DFT results

## otherwise H-covered Si(001)-2×1, reaction SiH2Cl2(g) → SiH2Cl* + Cl* (dissociative adsorption; SiH2Cl goes to the Si atom and Cl to the Ge atom) at neighbouring atoms of two dimers in one row (bare Si and bare Ge), 2.36 nm² cell
RPBE//r²SCAN+rVV10 results
remark: r2SCAN+rVV10 missed its lab check on barriers
E$_a$ from the adsorbed state: 0.12 eV
saddle-point energy relative to the separated reactants: 0.36 eV
reverse reaction barrier: 1.64 eV
ΔE‡_overall, largest rise from any state to a subsequent one: 0.36 eV

## the reaction Ni(iPr-dad)* → Ni* + iPr-dad* on Si-terminated NiSi2(111), iPr-dad: 1,4-diisopropyl-1,4-diazabutadiene
optB88-vdW//rev-vdW-DF2 results
remark: the same calculation in rev-vdW-DF2 missed its lab check; the saddle has no imaginary mode on a rigid slab; the barrier may be too low, as DFT didn't follow the whole path
transition-state energy relative to the adsorbed reactant: 0.61 eV

## Mg-doped wurtzite ZnO with Mg on 66.7% of cation sites, σ = 0, single SQS configuration, Mg$_{32}$Zn$_{16}$O$_{48}$
r²SCAN+rVV10 results
remark: not checked against measurements
v$_L$ along c at constant D: 7.35 km s⁻¹

## wurtzite GaN in P63mc, As on N's site next to F on N's site, charge +2, atom: Ga with 2 N at 1.87 Å, 1 As at 2.23 Å and 1 F at 2.28 Å, 2.2 Å from the defect
PBEsol ΔSCF on r²SCAN geometries results
remark: such values missed their lab check, which had only other elements
Ga 2p binding energy shift with respect to the pristine bulk: 1.34 eV

## the gas-phase dissociative electron attachment e⁻ + Pb(OH) → Pb⁻ + OH
PBE0-D3(BJ)//ωB97X-D3(BJ) results
remark: not checked against measurements
reaction threshold energy from thermochemistry at 0 K: 2.22 eV

## Al3Ni in Pnma, antisite disorder, long-range order parameter 0.75, where 1 is ordered and 0 random
PBEsol results
theoretical density: 3.95 g/cm3
volumetric strain with respect to the ideal crystal with an equal number of sites (error bar of at least 0.5 percentage points): 1.9 %

## amorphous In-Ga-Zn-O (In:Ga:Zn = 1:1:2), O atom (bonded to 1 In, 1 Ga and 1 Zn; 2.85 Å from the defect) at interstitial H (charge -1; as H on metal; nearest metals Ga at 1.6 Å, Zn at 2.1 Å, Zn at 3.0 Å, In at 3.2 Å and Zn at 3.3 Å)
r2SCAN results
remark: such values missed their lab check; a learned potential made the glass; usually not the lowest form at this charge; includes a lasting rearrangement of the glass
¹⁷O NMR quadrupolar coupling parameter C_Q: 4.41 MHz
asymmetry parameter η of the electric field gradient tensor: 0.82

## free-standing (011) slab of polar orthorhombic (Pca21) Hf$_{0.5}$Zr$_{0.5}$O$_2$ with 5 cation layers, polar c axis, layer-by-layer Hf/Zr ordering, no adsorbates
HSE06 on r²SCAN+rVV10 geometries results
remark: not checked against measurements; it may have no barrier to the lower form; only metastable
ΔE$_{vac}$ (P+ surface minus P− surface): -1.54 eV

## Co1 Si2 in Fm-3m, substrate-free layer, 1.24 nm thick, parallel to the (100) plane, conduction along [011] at 300 K, ordered array of 7.1 chlorine adatoms per nm² on the upper face of 9 atomic layers ending in silicon on both sides
r2SCAN results
remark: not checked against measurements
width-normalised Sharvin conductance G$_{Sh}$/W: 12.7 G₀/nm
ballistic conductance per unit area: 0.796 ×10¹⁵ S/m²
per-area ballistic conductance ratio (G/A)/(G/A)_bulk: 0.997
relative conductivity σ/σ$_{bulk}$ (constant-τ approximation, same τ for both): 0.807
ballistic conductance relative to the clean film along the same crystal direction: 0.956

## Pca2₁ ZrO$_2$ with 6.25% In on cation sites, compensated by vacancies on 1.56% of O sites, (111) film, biaxial strain ε = -2%, one quasi-random cation arrangement in a Zr$_{30}$In$_2$O$_{63}$ cell
r²SCAN+rVV10 results
average Bader charge of In: 2.01 e
average Bader charge of Zr: 2.68 e
average Bader charge of O: -1.34 e

## SiH$_4$ on unpassivated, bare Cu(111), not dissociated, surface concentration 1.14E14 cm-2
r²SCAN+rVV10 results
net QTAIM charge of the adsorbate: -0.08 e
Δφ upon adsorption: -0.30 eV

## amorphous InGaZnO$_4$ surface at a coverage of 6.9 OH per nm², Ti atom (bonded to 4 Cl, and to O of the surface) of intact adsorbed TiCl4, surface coverage 0.86 nm⁻²
PBEsol ΔSCF on r²SCAN+rVV10 geometries results
remark: not checked against measurements; one small patch, and a learned potential made the glass; the surface is metastable, as it has a lower form; a bond of the surface opens; less sure, as electrons probably drifted into a level that the hole pulls down; less sure for a transition metal in a compound
Ti 2p3/2 core-level shift with respect to Ti bound to 4 Cl atoms in gaseous TiCl$_4$: -2.55 eV

## a-SiO$_2$ with a surface OH coverage of 4.1 per nm², reaction C11H19O2* + H2O → Hthd + OH* at a full inhibitor layer of 2,2,6,6-tetramethyl-3,5-heptanedione (enol) (bound by Hthd + OH* → C11H19O2* + H2O; 1.4 per nm²), lateral cell area 1.45 nm², under 10 Pa of gas
transition-state theory on optB88-vdW//r²SCAN+rVV10 results
remark: r2SCAN+rVV10 missed its lab check on layers' densities and losses; one patch of a glass that a learned potential made; the loss may only thin the layer; the reference surface relaxed to a lower form; the slab has a lower form
log10 of the site-normalised net rate (s⁻¹) at 150 °C, parallel reactions not considered: -8.4
log10 of the site-normalised net rate (s⁻¹) at 250 °C, parallel reactions not considered: -6.8
log10 of the site-normalised net rate (s⁻¹) at 350 °C, parallel reactions not considered: -5.6
log10 of the site-normalised net rate (s⁻¹) at 450 °C, parallel reactions not considered: -4.8

## gas-phase dissociation RhCp(CO)(SMe2) → RhCp(SMe2) + CO
ωB97M-V//ωB97X-D3(BJ) results
remark: not checked against measurements; far from the other functionals; a ground state's spin is unsure
ΔE$_{diss}$(0 K): 2.14 eV

## B4 ZnO, interstitial N atom, charge +3, atom: Zn with 4 O at 1.84 to 2.16 Å and 1 Zn at 2.75 Å, 2.6 Å from the defect
r2SCAN results
remark: metastable, as the same atoms form a lower defect
ground-state Bader charge of Zn: 1.24 e
change in Zn Bader charge relative to the perfect crystal: -0.03 e

## diamond cubic Si in Fd-3m, Cd on a lattice site, charge -1, spin 1/2, about Cs symmetry, nucleus: Si with 4 Si at 2.35 to 2.36 Å, 3.72 Å from the atom with the most spin
r²SCAN on HSE06 geometries results
remark: sensitive to the k-mesh
net unpaired spin inside the atomic Voronoi polyhedron: 0.031 electrons

## gaseous Mn(MeCp)(CO)3, name: tricarbonyl(methylcyclopentadienyl)manganese
PBE0-D3(BJ)//ωB97X-D3(BJ) results
remark: not checked against measurements; the double hybrid and the other functionals disagree
vertical IP: 7.81 eV

## fragmentation of gaseous SeH(SH) into SeH and SH⁻ upon electron capture
B2GP-PLYP-D3(BJ)//ωB97X-D3(BJ) results
remark: not checked against measurements
reaction threshold energy from thermochemistry at 0 K: 0.09 eV

## the gas-phase dissociative electron attachment e⁻ + IrCl2(NH2) → IrCl(NH2) + Cl⁻
PBE0-D3(BJ)//ωB97X-D3(BJ) results
remark: not checked against measurements; includes a large, rough spin-orbit shift; a ground state's spin is unsure
reaction threshold energy from thermochemistry at 0 K: -0.27 eV

## perovskite BaZrO$_3$:Ca (1 Ca_Ba per 8 f.u.), stress-free, space group Pm, pseudocubic axes a ≤ b ≤ c
LDA results
remark: the same calculation in PBEsol on the r2SCAN+rVV10 structure missed its lab check
ε$_∞$,aa: 4.87
electronic dielectric constant ε$_∞$ along b: 4.85
high-frequency dielectric constant along c: 4.94

## free-standing (101) slab of polar orthorhombic (Pca21) HfO$_2$ with 8 cation layers, polar axis along c, 3 HF adsorbed on each surface per 36 Å² cell
r²SCAN+rVV10 results
remark: not checked against measurements; it may have no barrier to the lower form; sensitive to the arrangement of H; only metastable; the k-mesh can miss a band edge
electron affinity E$_{vac}$ − E$_C$ (bulk E$_C$, surface with positive bound polarization charge): 1.63 eV
electron affinity from the bulk CBM at the negative polar surface: 3.69 eV

## amorphous Si$_3$N$_4$ surface with 4.3 NH$_2$ nm⁻² and 4.3 NH nm⁻², tricarbonyl(trimethylenemethane)ruthenium adsorbed on a full inhibitor layer of methanesulfonic acid (bound by MeSO3H + NH2* → CH3SO3* + NH3; 3.4 per nm²), in-plane cell area 1.16 nm²
rev-vdW-DF2//r²SCAN+rVV10 results
remark: not checked against measurements; one patch of a glass that a learned potential made; the slab has a lower form
non-dissociative adsorption energy (negative if bound): -0.54 eV

## O6 Pb2 Ti1 Zr1 in R3m, interstitial C atom, atoms exchanged with reservoirs of the pure elements
r²SCAN with HSE06 band edges results
remark: a lower state may be missing; not checked against measurements
defect formation enthalpy with the Fermi energy at midgap: 2.00 eV
stable charge state q at midgap E$_F$: 4 e

## adsorbed SiF$_4$ on Si-terminated TaSi$_2$(10-12)
detailed balance with unit sticking on r²SCAN+rVV10//rev-vdW-DF2 results
remark: the same calculation in rev-vdW-DF2 missed its lab check on binding energies
log10(k$_d$/s⁻¹) for desorption at 200 °C: 12.5
log10(k$_d$/s⁻¹) for desorption at 300 °C: 12.8
log10(k$_d$/s⁻¹) for desorption at 400 °C: 12.9

## the gas-phase ion-pair formation e⁻ + IrO2H2 → IrO2H⁺ + H⁻ + e⁻
r²SCAN-D4//ωB97X-D3(BJ) results
remark: not checked against measurements
reaction threshold energy from thermochemistry at 0 K: 12.01 eV

## Ta(OH)$_2$⁻ formation by electron attachment to gas-phase TaO(OH)$_2$ with loss of a neutral oxygen atom
r²SCAN-D4//ωB97X-D3(BJ) results
remark: not checked against measurements
reaction threshold energy from thermochemistry at 0 K: 7.79 eV

## unsupported (100) nanosheet comprising 6 cationic layers of antipolar Pbca-ZrO$_2$, indexed with a = 10.1 Å, b = 5.3 Å, c = 5.1 Å, 1 × (O → 2 Cl) per 27 Å² surface cell on each side
r²SCAN on r²SCAN+rVV10 geometries results
remark: not checked against measurements
E$_{surf}$ (mean of both faces, relative to the crystal and free HCl and H2O at 0 K): 1.0 J m⁻²
energy with respect to the bulk monoclinic (P21/c) phase and isolated HCl and H$_2$O molecules at 0 K: 321.6 meV per cation
parent-crystal ΔE vs. bulk monoclinic (P21/c): 39.8 meV per cation
ΔE per O → 2 Cl exchange vs. the bare slab (HCl in, H$_2$O out, negative if favorable): -1.446 eV
magnitude of the vacuum potential step across the slab: 0.00 eV

## gas-phase dissociative ionization e⁻ + AlMe(OAc) → AlMe + OAc⁺ (rearranged) + 2 e⁻
r²SCAN-D4//ωB97X-D3(BJ) results
remark: not checked against measurements
reaction threshold energy from thermochemistry at 0 K: 12.21 eV

## molecular N$_2$ trapped interstitially in an amorphous In/Ga/Zn oxide, In:Ga:Zn = 2:2:1, at the edge of a void, where it stays intact as N$_2$ at net charge 0, neither N attached to a metal, electron chemical potential at the CBM, N$_2$ gas reservoir
DD-PBE0 results
remark: a learned potential made the glass; not checked against measurements; without dispersion; one site in one model
defect formation energy, q = 0: 1.37 eV

## elementary step SiBrN(CH$_3$)$_2$* + * → SiN(CH$_3$)$_2$* + Br* on tetragonal MoSi$_2$(112) with Si termination
rev-vdW-DF2 results
remark: not checked against measurements
reaction energy for separately adsorbed reactants and products: -0.09 eV

## (Zn, Zr)-codoped w-AlN with Zn on 8.33% and Zr on 8.33% of cation sites, (0001) film, equibiaxial strain -1%, one SQS realization (Al$_{40}$Zn$_4$Zr$_4$N$_{48}$), single polarization domain
LDA results
remark: not checked against measurements
elastic stiffness constant C$_{11}$: 364 GPa
elastic stiffness constant C$_{12}$: 160 GPa
elastic stiffness constant C$_{13}$: 125 GPa
elastic stiffness constant C$_{33}$: 337 GPa
elastic stiffness constant C$_{44}$: 94 GPa

## uncovered (110) face of tungsten, Cl atom (in Cl2Mo; bonded to Mo, and to W of the surface; one of 2 alike) of reacted MoCl5 (split into Cl2Mo (on W) and 3 × Cl (on W)), surface coverage 0.88 nm⁻²
PBEsol ΔSCF on r²SCAN+rVV10 geometries results
remark: not checked against measurements; other products may be lower
Cl 2p3/2 core-level shift (CLS) from Cl bound to H in gas-phase HCl after conversion to the vacuum scale by adding the adsorbate-free surface's work function: -3.47 eV